ZnMoTeO6 in P2_12_12, O(i) center / r²SCAN+rVV10 with HSE06 band edges / number of unpaired electrons (q = +2): 0.00 / number of unpaired electrons (q = +1): 1 / number of unpaired electrons (q = 0): 0.00 / number of unpaired electrons (q = -2): 0.00
AgZn2AlSe4 in I-42m, V(Zn) center / r²SCAN with HSE06 band edges (remark: further charges may be stable) / ε(2+/0) − Ev: 0.07 eV / Ec − ε(2+/0): 2.14 eV / ε(-/2-) − Ev: 1.06 eV / Ec − ε(-/2-): 1.15 eV
n = 2 Ruddlesden–Popper Sr3Ti2O7, vanadium dopant on a Ti site / DFT-HSE06 / ZPL energy for hole capture by the 0 charge state: 1.81 eV / lattice relaxation energy for hole capture by the 0 charge state: 0.99 eV / average phonon energy ⟨ħω⟩ for hole trapping at a defect of charge 0: 84 meV / lower-bound estimate of the Huang–Rhys parameter S for hole trapping in charge state 0: 11.9 / classical NMP hole-capture barrier (initial charge state 0): 0.17 eV / emission maximum assuming radiative hole capture by a center of charge 0: 0.81 eV
(010)-oriented Ag2MgF8 surface in P2_1/c, F-terminated, with half a layer of F, AgF, half a layer of F and Mg beneath, from the bulk band edges / DFT-r2SCAN / EA: 7.93 eV
WMo (50% Mo) in Im-3m, configurationally random alloy / DFT-r2SCAN / enthalpy of mixing: 0.1 meV/atom / mixing enthalpy interaction parameter: 0.000 eV per shared site / density: 14.73 g/cm³ / relative volume of mixing ΔV_mix/V_Vegard: 0.0 %
(100)-oriented TiPt5Ga surface in P4/mmm, TiPt2-terminated, with Pt3Ga beneath and, on the other side, Pt3Ga-terminated, with TiPt2 beneath / DFT-r2SCAN / surface energy γ̄ (mean of top and bottom surfaces): 2.22 J/m2 / isotropic part of the mean tensile surface stress: 1.9 N/m
Bi2TeO6 in P21/c, interstitial Te / r²SCAN with HSE06 band edges (remark: further charges may be stable) / ε(0/2-) − Ev: 3.50 eV / Ec − ε(0/2-): 1.41 eV
(10-10)-oriented Y5Zr3Ni16As12 surface in P-62m, Ni-terminated, with As beneath / DFT-r2SCAN / electron work function: 3.62 eV
Li4TaNb3O12 in R3, N(O) center, Wyckoff position 9b at (0.01, 0.38, 0.97), most favourable chemical potential limit for the defect / r²SCAN with HSE06 band edges / formation energy with the Fermi level at midgap: 2.30 eV
wolframite-type MgMoO4 in P2/c, Li(Mg) center / r²SCAN with HSE06 band edges / zero-phonon line for electron capture in charge state 0: 2.98 eV / Franck–Condon shift for electron capture at charge 0: 1.21 eV / mean phonon energy ħω for electron capture at q = 0: 56 meV / Huang–Rhys factor (lower bound) for electron capture in the 0 charge state: 21.6 / classical NMP barrier (e⁻ capture, initial charge state 0): 0.64 eV / free-to-bound emission peak (radiative electron capture, initial q = 0): 1.77 eV
La4Si2O7Se3 in I4_1/amd, H(i) center, under the most favorable growth conditions for the defect / r²SCAN with HSE06 band edges / formation energy with the Fermi level at midgap: 1.53 eV
rock-salt PbTe, F(Te) center, under the most favorable growth conditions for the defect / r²SCAN+rVV10 with HSE06 band edges / formation energy with the Fermi level at midgap: 0.94 eV